Calculated properties

a bilayer of α-In2Se3 (fourfold side down) on α-In2Se3 (fourfold side up) in AcBbA BcCaB stacking (sites lettered from the bottom, anions in capitals, in an applied vertical field D/ε0, positive upward, atoms held fixed) was studied in HSE06 on r2SCAN+rVV10 geometries (remark: not checked against measurements), where its area-normalized OOP electronic polarizability over ε_0 (slope of the potential step ΔV vs. applied field) equals 16.70 angstrom.
Within DFT (r2SCAN), a free-standing 3.08 nm thick (100) film of Ag [Fm-3m] (15 atomic layers, 300 K, current along [011]) (remark: not checked against measurements) is found to have a ballistic conductance normalised to width of 35.2 G₀/nm, a ballistic conductance normalised to cross-sectional area of 0.887 ×10¹⁵ S/m², a ballistic conductance per unit area relative to bulk of 0.978 and an electrical conductivity normalized to the bulk value for the same constant relaxation time of 0.917.
Within PBE0-D3(BJ), the gas-phase reaction AlH2(OEt) → AlH3 + MeCHO (remark: not checked against measurements) is found to have a reaction enthalpy change, ΔH_rxn (298 K) of 202.7 kJ mol⁻¹ and a reaction entropy at a temperature of 298 K and a pressure of 1 bar of 140 J/(mol K).
dissociative ionization of gas-phase MgCl(SH) by electron impact to give Mg(SH)⁺ + Cl + 2e⁻ was studied in r2SCAN-D4//ωB97X-D3(BJ) (remark: not checked against measurements), where its reaction threshold energy from thermochemistry at 0 K equals 12.08 eV.
GePdZr [Pnma] (r²SCAN meta-GGA geometry, axes labelled c, a, b from longest to shortest) was studied in LAK + Boltzmann transport with a constant relaxation time (remark: the same calculation in r2SCAN missed its lab check on Hall coefficients for a constant mean free path; its Fermi surface is small, so slight doping could change this greatly), where its weak-field ordinary Hall coefficient at 295 K with the magnetic field along the a axis equals -266 ×10⁻¹⁰ m³/C, its ordinary RH at 295 K (H ∥ b, low-field limit, negative if electron-like) equals 92.0 ×10⁻¹⁰ m³/C, its low-field ordinary Hall coeff. (295 K, B ∥ c, n-type negative) equals 91.0 ×10⁻¹⁰ m³/C and its orientationally averaged weak-field ordinary Hall coefficient at 295 K equals -27.5 ×10⁻¹⁰ m³/C.
Within transition-state theory on r2SCAN+rVV10, the reaction HfCl4 → HfCl3* + Cl* at a full inhibitor layer of butylamine (bound by BuNH2 → C4H10N* + ½ H2; 6.1 per nm²), less one molecule per cell, on bare (110) face of tungsten (1.48 nm² supercell, gas pressure 10 Pa) (remark: not checked against measurements; from a constrained structure, not a true saddle; the inhibitors move aside, over an unknown barrier; the product can fall back, so it assumes a further step that takes 1 s; the top may be a constrained point on the way into the layer; with estimated vibrations) is found to have a common logarithm of the net per-site reaction rate in s⁻¹ at 150 °C, competition from other reactions ignored of -20.7, a common logarithm of the net per-site reaction rate in s⁻¹ at 250 °C, competition from other reactions ignored of -16.9 and a common logarithm of the net per-site reaction rate in s⁻¹ at 350 °C, competition from other reactions ignored of -15.2.
An O atom (bonded to 1 In and 2 Ga; 3.07 Å from the defect) at interstitial H (charge -1; as a hydroxyl; nearest metals Zn at 2.6 Å, Ga at 2.6 Å, Ga at 2.7 Å, In at 3.3 Å and In at 3.3 Å) in amorphous In-Ga-Zn oxide (In:Ga:Zn = 1:3:2) was studied in DFT (r2SCAN) (remark: such values missed their lab check; a learned potential made the glass; metals trap two of the electrons, and in HSE06 such forms are almost never as stable as charge +1; the sign means little, as η is near 1), where its nuclear quadrupole coupling constant C_Q of ¹⁷O equals 2.59 MHz and its η (EFG) equals 0.96.
structurally amorphous Cu80Si20 (melt-and-quench structure, atoms held fixed) was studied in PBEsol + Kubo-Greenwood (remark: the same calculation in r2SCAN missed its lab check on glasses; over 15% unsure, as the sampled cells differ; a learned potential made the glass), where its electrical resistivity in the T → 0 limit equals 89.2 μΩ cm.
GeHfPd [P21/m] (r²SCAN meta-GGA geometry, axes labelled c, a, b from longest to shortest) was studied in HSE06 + Boltzmann transport with a constant relaxation time (remark: the same calculation in r2SCAN missed its lab check on Hall coefficients for a constant mean free path; so anisotropic that a polycrystal's value can lie far from the mean), where its orientationally averaged weak-field ordinary Hall coefficient at 295 K equals 8.87 ×10⁻¹⁰ m³/C.
Within DFT (LDA), zinc blende AlN with In on 16.7% of the cation sites (stress-free, one quasi-random Al40In8N48 cell) (remark: not checked against measurements) is found to have an energy relative to the wurtzite-type (B4) structure of -13.8 meV per formula unit.
the gas-phase dissociation ZnEt2(SMe2) → ZnEt2 + Me2S was studied in r2SCAN-D4//ωB97X-D3(BJ) (remark: not checked against measurements), where its bond cleavage energy at 0 K equals 0.32 eV.
the Mn + I system (two neutral atoms in free space) (pair energy minus the sum of the isolated-atom energies, lowest state found) was studied in scalar-relativistic Hartree-Fock (remark: not checked against measurements), where its E_int at R = 0.7 Å equals 660.4 eV, its E_int at R = 0.8 Å equals 416.2 eV, its E_int at R = 0.9 Å equals 272.1 eV, its E_int at R = 1 Å equals 179.7 eV, its E_int at R = 1.1 Å equals 119.1 eV and its E_int at R = 1.2 Å equals 79.66 eV.
A Zn atom (bonded to 4 O at 1.92 to 2.05 Å) in amorphous 2:2:1 indium-gallium-zinc oxide (defect-free, melt-quenched sample 7) was studied in DFT (r2SCAN) (remark: such values missed their lab check; a learned potential made the glass; the sign means little, as η is near 1), where its C_Q (e²qQ/h) of ⁶⁷Zn equals -21.5 MHz and its η (EFG) equals 0.95.
adsorbed In atom (In_ad) on free-standing monolayer 1T-HfS2 was studied in hybrid DFT (HSE06) (remark: a shallow level, mostly set by the cell's size; depends on the cell's size; such values missed their lab check), where its donor level (1+/0) above Ev equals 1.90 eV, its donor level (1+/0) below Ec equals 0.28 eV and its (+1/0) charge transition level relative to the vacuum level equals -5.16 eV.
Within DFT (r2SCAN), low-density amorphous InGaZnO4 (5.53 g/cm³) with one O atom replaced by F (on a fourfold-coordinated O site with In neighbors at 2.13, 2.16, 2.22 and 2.34 Å in the defect-free host) (remark: a learned potential made the glass; not checked against measurements; one site in one model; the ion has left its site, so it's more like an interstitial near a neutral vacancy; includes a lasting rearrangement of the glass) is found to have a transition level (1+/1-) below Ec of -0.30 eV.
A Cl atom (bonded to Zr; one of 4 alike) of intact adsorbed ZrCl4 on dried amorphous SiO2 surface with strained, exposed Si and a free OH density of 1.4 nm⁻² (0.69 nm⁻² coverage) was studied in r2SCAN ΔSCF on r2SCAN+rVV10 geometries (remark: not checked against measurements; one small patch, and a learned potential made the glass; the surface is metastable, as it has a lower form; at best metastable, as a reacted form is lower), where its Cl 2p3/2 binding energy shift relative to Cl bonded to Zr in gas-phase ZrCl4 equals -1.31 eV, its initial-state contribution to the chlorine 2p3/2 chemical shift from chlorine bonded to zirconium in ZrCl4 vapour equals -0.63 eV and its final-state effect on the Cl 2p3/2 core-electron binding energy shift from Cl bonded to Zr in gaseous ZrCl4 equals -0.68 eV.
Within DFT-PBEsol, perovskite-structured BaSnO3 (epitaxial (110) film, 0% in-plane biaxial strain, C2/m symmetry) (remark: not checked against measurements; its symmetry isn't settled) is found to have an elastic strain energy relative to the stress-free state of 0.0 meV per formula unit and a ½(σ11 + σ22) in the film plane (positive when tensile) of 0.0 GPa.
SiH3(NMe2) adsorbed on bare TiN(100) (adsorbed as the whole molecule, 0.86 per square nanometre) was studied in r2SCAN+rVV10, where its shortest N(adsorbate)-Ti(surface) bond length equals 2.45 angstrom, its shortest H(adsorbate)-Ti(surface) bond length equals 1.99 angstrom, its shortest Si(adsorbate)-N(surface) bond length equals 1.75 angstrom, its largest change in Si–H bond distance upon adsorption equals 0.143 angstrom, its largest change in Si–N bond distance upon adsorption equals 0.086 angstrom and its largest change in C–N bond distance upon adsorption equals 0.019 angstrom.
the gas-phase reaction B(NH2)(NMe2)2 → B(NH2)(NMe2) + NMe2 was studied in a collision-limit estimate on r2SCAN-D4//PBE0-D3(BJ) (remark: not checked against measurements), where its log10 of the upper limit to the high-pressure-limit rate constant (s⁻¹) at 200 °C equals -25.6, its log10 of the upper limit to the high-pressure-limit rate constant (s⁻¹) at 300 °C equals -17.6 and its log10 of the upper limit to the high-pressure-limit rate constant (s⁻¹) at 400 °C equals -12.0.
Within DFT (r2SCAN), an O atom (bonded to 3 In and 1 Ga; 2.88 Å from the defect) at an O vacancy holding one H (charge -1; as H on metal; the missing O was bonded to 3 In and 1 Zn; nearest metals In at 1.7 Å, In at 2.0 Å, In at 2.3 Å, In at 3.5 Å and In at 3.9 Å) in amorphous 10:1:1 indium-gallium-zinc oxide (remark: not checked against measurements; a learned potential made the glass; it may ionize in a larger cell; metals trap two of the electrons, and in HSE06 such forms are almost never as stable as charge +1; without the cell's charged background, about 0.2 eV higher per unit of positive charge; with the core hole its sign may differ) is found to have an O 1s binding energy shift in the initial-state approximation, relative to the O mean in the pristine film of 0.24 eV and an initial-state ΔBE(O 1s) vs. the same atom without the defect of 0.07 eV.
The point defect Mo_Si in disilicon dinitride oxide [Cmc21] was studied in DD-RSH-CAM, where its no-phonon line energy for electron trapping by the defect in charge state +1 equals 5.14 eV, its lattice reorganization energy λ (e⁻ capture, initial q = +1) equals 1.00 eV, its average phonon energy ⟨ħω⟩ for electron trapping at a defect of charge +1 equals 115 meV, its Huang–Rhys factor (lower bound) for electron capture in the +1 charge state equals 8.6, its classical energy barrier to non-radiative electron capture by the defect in charge state +1 equals 4.31 eV and its photoluminescence peak energy for radiative recombination of a conduction-band electron with the defect in charge state +1 equals 4.14 eV.
subsurface interstitial N under the Ru(0001) surface (1.7 N atoms/nm², most stable site 2.15 to 4.3 Å deep) was studied in rev-vdW-DF2, where its perpendicular height of nitrogen measured from the outermost atoms of the clean surface equals -3.08 angstrom, its r(N–nearest Ru) equals 2.01 angstrom and its atoms-in-molecules (AIM) charge of nitrogen equals -1.03 e.
Within r2SCAN+rVV10, the reaction SiH4(g) → SiH3* + H* (dissociative adsorption; SiH3 goes to the In adatom and H to the In rest atom) at an adatom and the nearest rest atom (bare In and bare In) on clean InN(0001)-(2×2) with In adatoms (1.30 nm² supercell) (remark: other bonds change too) is found to have a d(Si-In) of the new bond, product of 3.07 angstrom and a d(H-In) of the new bond, product of 1.74 angstrom.
Within DFT (r2SCAN), molecular O2 at an interstitial site in a-In-Zn-O (In:Zn atomic ratio 1:1) (charge -1, as a superoxide ion, with O bonded to Zn at 1.99 Å, Zn at 2.09 Å, and O bonded to Zn at 2.32 Å, In at 2.41 Å) (remark: a learned potential made the glass) is found to have a d_O–O of 1.349 angstrom, a maximum harmonic wavenumber ν̃_max of the defect atoms, host held fixed of 1065 cm-1 and a mean q_Bader of that O of -0.45 e.
An H atom (neighbours Ga at 1.64 Å (which has 3 O), Zn at 1.79 Å (3 O); nearest O at 2.73 and 2.77 Å) at an O vacancy holding one H (charge +1; as H on metal; the missing O was bonded to 1 Ga and 2 Zn; nearest metals Ga at 1.9 Å, Zn at 2.0 Å, Zn at 2.6 Å, Zn at 2.8 Å and Zn at 2.9 Å) in gallium zinc oxide (amorphous, 1 Ga per 5 Zn) was studied in HSE06 on r2SCAN geometries (remark: such values missed their lab check, which had only other elements; a learned potential made the glass; includes a lasting rearrangement of the glass), where its quadrupolar coupling C_Q(²H) equals 0.076 MHz and its η (EFG) equals 0.20.
O-site vacancy in amorphous quaternary In–Ga–Zn–O, In:Ga:Zn = 5:1:6 (structure 3, 162 atoms per cell) was studied in hybrid DFT (HSE06) (remark: a learned potential made the glass; not checked against measurements; the RPA puts such levels lower in energy), where its Ec − E(+2/0), lowest-energy site for each charge state equals -0.46 eV.
Within ωB97M-V//ωB97X-D3(BJ), gaseous AlH2(OH2) (name: aquadihydridoaluminium) is found to have an Al 3p character of the added electron's orbital in the dissociated anion of 52 %, an Al 3s character of the added electron's orbital in the dissociated anion of 31 %, a H 1s character of the added electron's orbital in the dissociated anion of 13 % and an RMS radius of the excess-electron orbital in the fragmented anion of 2.0 angstrom.
Within r2SCAN+rVV10, GaN, layered hexagonal, buckling suppressed by constraint, cation-site dopants Ca (12.5%) and Hf (12.5%) (fully relaxed, single Ga36Ca6Hf6N48 SQS) is found to have an effective coordination number of Ga of 3.7, an average bond distance of Ga to its bonded neighbors of 1.975 angstrom, an effective coordination number of Hf of 4.6, an average bond distance of Hf to its bonded neighbors of 2.100 angstrom, an effective coordination number of Ca of 4.7 and an average bond distance of Ca to its bonded neighbors of 2.281 angstrom.
Within PBEsol on r2SCAN+rVV10 geometries, a free-standing (100) film of 10 cation layers cut from α-PbO2-type (Pbcn) TiO2 (indexed on a 4.5 × 5.5 × 4.9 Å cell, bare) (remark: not checked against measurements) is found to have a surface energy γ (mean of both faces) of 1.30 J/m2 and an absolute difference in E_vac between the top and bottom surfaces of 0.00 eV.
CH3O(ads) → CH3(ads) + O(ads) on the Co(0001) surface was studied in rev-vdW-DF2 (remark: this method missed its lab check), where its barrier height from the adsorbed reactant to the transition state equals 1.36 eV.
Within ωB97M-V/C-PCM//B3LYP-D4, H2O2-mediated oxidation of the SiGe model compound SiH(GeH3)F–H at the Si–H bond in water (reactants plus 3 explicit H2O, etchant conc. 1 M, multistep oxidative route) (remark: this method missed its lab check; the change with temperature is unreliable) is found to have a log₁₀(k_TST/s⁻¹) per bond (80 °C, [etchant] = 1 M) of -4.2.
A C atom (in C4H10Ga; bonded to 2 H, C and Ga, and to Ti of the surface) of reacted GaEt3 (split into C4H10Ga (on Si and Ti) and C2H5 (on Si and Ti)) on clean C54-TiSi2(001) (0.64 nm⁻² coverage) was studied in PBEsol ΔSCF on r2SCAN+rVV10 geometries (remark: not checked against measurements; the thin slab distorts; the surface is metastable, as it has a lower form; other products may be lower), where its core-level C 1s binding-energy shift (relative to C bonded to 2 H, C and Ga in gaseous GaEt3, after adding the adsorbate-free surface's work function) equals -1.10 eV.